First-principles data

Formula	Symmetry	Case	Method	Result
hexagonal Mn6GaSn	P-6m2, hexagonal	-	r2SCAN meta-GGA	average DOS within approximately ±0.2 eV of the Fermi level 0.824 states/eV per atom; spin polarization near EF -18.45 %; maximum atom-resolved spin moment 2.477 μB
trigonal PbSiGe2	P3m1, trigonal	-1.6% uniaxial strain along [1-100]	MACE-MPA-0 (machine-learned potential)	total energy per atom referenced to zero strain 1.237 meV/atom; σ (uniaxial, tension positive) -0.931 GPa
orthorhombic MnFePtNi	Pmmm, orthorhombic	+4.5% shear strain between [100] and [010]	DFT-LDA	net spin moment 0.00 μ_B/atom
tetragonal Sr2SnGeF8	P4mm, tetragonal	-	rVV10	me* 0.72 m0
orthorhombic GeSiCSn	Pmm2, orthorhombic	at 4 GPa	DFT (PBEsol)	average DOS within approximately ±0.2 eV of the Fermi level 0.250 states/eV per atom; average vF 8.670 10⁵ m/s
tetragonal MnFeCo3Ni3	P-4m2, tetragonal	+2.4% biaxial strain in the (001) plane	MEAM (force field)	cell volume per atom 11.5 Å³ per atom
monoclinic Ni3Cu3Sn2	Pm, monoclinic	+1.5% uniaxial strain along [001]	DFT (PBEsol)	average DOS within approximately ±0.2 eV of the Fermi level 0.511 states/eV per atom; total energy per atom referenced to zero strain 1.266 meV/atom; σ (uniaxial, tension positive) 2.014 GPa
tetragonal niobium monophosphide (NbP)	I41md, tetragonal	-0.75% biaxial strain in the (110) plane	PET-MAD-S 1.6 (machine-learned potential)	total energy per atom referenced to zero strain 2.254 meV/atom; mean in-plane stress σ∥ (positive = tensile) -2.988 GPa